Simulation summary

We ran the Boltzmann equation for a metal (on r2SCAN's electron-phonon coupling, with PBEsol's spin-orbit correction) on InSb-IV in Cmcm and found that its electron λ_mfp (300 K, r2SCAN, any SOC correction applied) is 5.3 nm, its phonon-limited electrical resistivity at 300 K (r2SCAN, including any spin-orbit correction) is 28.96 micro-ohm cm, its electrical resistivity of a square nanowire 8 nm wide at 300 K (r2SCAN, with any SOC correction) is 27.1 micro-ohm cm, its electron Drude lifetime τD at T = 300 K from r2SCAN, with spin–orbit correction if any is 4.3 fs, its ratio of the largest to the smallest principal resistivity is 5.26 and its intrinsic (phonon-limited) resistivity along the easy transport direction at 300 K is 20.45 micro-ohm cm.
When AuSi2P3 in Cmc21 is calculated with HSEsol, the εs is 14.4.
When ZrV in Pm3̄m is calculated with r2SCAN, the bulk modulus K is 104 GPa.
We ran r2SCAN on Fe₄Ni₃ in P1̄ and found that its maximum local moment m_max is 2.93 μ_B, its μ0M is 1.97 T, its magnitude of the spin polarization at the Fermi level is 60 % and its energy by which FM order is favored over the best competing order is 53 meV per magnetic atom.
We ran r2SCAN+rVV10 on Hg₂In₄O₂S₅Cl₂ in Pm and found that its net magnetic moment μ is 0.00 μ_B/atom.
We ran Eliashberg theory (on r2SCAN's linear response, with PBEsol's spin-orbit correction) on GeSiTe₃ in R3m (spin-orbit: if heavy) and found that its clean-limit coherence length (r2SCAN, with any SOC correction) is 1115 nm and its r2SCAN λ⟨ω²⟩ with spin-orbit correction where applied is 80 meV².
When TiAl₇ in P4/mmm is calculated with r2SCAN, the bulk modulus K is 103 GPa.
When Mg2TiTaO6 in P1 is calculated with a learned potential, Reuss's bound at 300 K, on a structure that the potential relaxed and DFT didn't, the MLFF Reuss bound on the bulk modulus at T = 300 K is 161.2 GPa.
When HoAlB4 in Pbam is calculated with r2SCAN, the heat of formation is -0.56 eV per atom.
We ran r2SCAN on SiTe in R3m and found that its rigidity modulus is 36 GPa and its Young's modulus (Y) is 82 GPa.
When the (110) surface of willemite-II Si3N4 in I-43d is calculated with r2SCAN, the surface energy γ is 2.78 J m⁻². Experimentally, Si3N4 (phase not stated) has a mean surface energy of 1.8 J/m² (clean powder surface).
We ran r2SCAN on Sc₄O₂S₃ in P6₃/mmc and found that its intermediate principal plasma energy normalized to the largest is 1, its solar absorptance αs (flat surface) is 64 %, its Q_LSP (−ε′/ε″) at 1064 nm is 0.44, its R(1064 nm) is 60 % and its ΔR between polarizations at 1064 nm is 31 points.
When Pd₅SnTe₂ in I4/mmm is calculated with r2SCAN+rVV10, the heat of formation is -0.45 eV per atom.
When Li₂CuAl in F4̄3m is calculated with r2SCAN, the mean atomic volume is 13.6 Å^3/atom.
We ran r2SCAN with the coupling to phonons on Nb₁₂RhGe₃ in Fm3̄ (spin-orbit: if heavy) and found that its r2SCAN electronic specific heat coefficient γ, including any spin-orbit correction is 70.51 mJ/(mol K²).
When ScSbTe₃ in R3m (temperature: 300) is calculated with Boltzmann equation in PET-OMAD, on a structure that the potential relaxed and DFT didn't, the isotropic average of the lattice thermal conductivity κl at 300 K from MLP-based BTE calculations is 2.33 W/(m·K), the highest principal lattice thermal conductivity at 300 K from the Peierls–Boltzmann equation with a machine-learned force field is 2.91 W/(m·K), the lattice thermal conductivity along the least conductive direction at 300 K (BTE, machine-learned potential) is 1.16 W/(m·K), the max-to-min anisotropy ratio of the phonon thermal conductivity at 300 K from BTE calculations with a machine-learned force field is 2.50, the directionally averaged lattice thermal conductivity κL of the isotopically pure crystal at 300 K from the phonon BTE with an ML potential is 2.36 W/(m·K) and the average phonon broadening relative to mode frequency at 300 K from the BTE with a machine-learning force field is 1.77 %.